Simulation summary

Calculations on a 2D sheet of ordered Sn₀.₅Ge₀.₅Se [P2₁/m] (1 layer) with LDA (remark: doubtful) yield an IP of 4.56 eV.
Calculations on the Ge₃SiSn₂(010) surface [Cm] (8.4 Å film, hydrogen-capped) with HSE06 yield an IP of 4.91 eV.
With revPBE+D3(BJ), we obtain for a 2D sheet of ordered GaTe₀.₅Se₀.₅ [P3m1] (3 layers) (remark: doubtful) an IP of 4.95 eV.
With PW91, we obtain for a 2D sheet of HfSSe [Cm] (1 layer) an IP of 6.14 eV.
Calculations on a Bi dopant on a Te site in a sheet of gallium(II) telluride (1 in 18) with HSE06 yield an IP of 5.41 eV.
With LAK, we obtain for the ordered Sr₀.₅Ca₀.₅Te(110) surface [P4/mmm] (9.7 Å film) an IP of 4.79 eV.
With WC, we obtain for a sheet of W3MoS7Te [Cm] (2 layers) (remark: doubtful) an IP of 4.72 eV.
Calculations on the ordered AgI₀.₅Br₀.₅(100) surface [P4/nmm] (8.6 Å film) with PBEsol+D3(BJ) yield an IP of 5.74 eV.